{"compound": "rhombohedral LuAuO₂", "space_group": "R3̄m", "method": "HSE06 with spin-orbit coupling where it matters, averaged at 300 K, over all directions", "mean hole mass in HSE06 [mₑ]": 0.68}
{"compound": "monoclinic Ag₃SiH₂I₃", "space_group": "P2₁/m", "system": "carriers: holes", "method": "HSE06 with spin-orbit coupling where it matters, averaged at 300 K, over all directions", "mean hole mass in HSE06 [mₑ]": 0.81}
{"compound": "cubic PbI₂", "space_group": "Fd3̄m", "system": "carriers: holes", "method": "HSE06 with spin-orbit coupling where it matters, averaged at 300 K, over all directions", "mean hole mass in HSE06 [mₑ]": 2.78}
{"compound": "CaH2", "space_group": "Fm-3m", "method": "HSE06 with spin-orbit coupling where it matters, averaged at 300 K, over all directions", "mean hole mass in HSE06 [mₑ]": 0.30}
{"compound": "tetragonal Ca₂BiBr", "space_group": "I4₁/amd", "system": "carriers: holes", "method": "HSE06 with spin-orbit coupling where it matters, averaged at 300 K, over all directions", "mean hole mass in HSE06 [mₑ]": 0.61}
{"compound": "tetragonal CdGeN₂", "space_group": "I4̄2d", "method": "HSE06 with spin-orbit coupling where it matters, averaged at 300 K, over all directions", "mean hole mass in HSE06 [mₑ]": 1.11}
{"compound": "tetragonal CuAlSi₂P₄", "space_group": "I4̄", "method": "HSE06 with spin-orbit coupling where it matters, averaged at 300 K, over all directions", "mean hole mass in HSE06 [mₑ]": 0.53}
{"compound": "orthorhombic MgBe₂Te₃", "space_group": "Cmc2₁", "system": "carriers: holes", "method": "HSE06 with spin-orbit coupling where it matters, averaged at 300 K, over all directions", "mean hole mass in HSE06 [mₑ]": 0.54}